{"compound": "Ti2Zn3Si", "space_group": "No. 25", "method": "r2SCAN", "volume [Å³ per atom]": 14.7}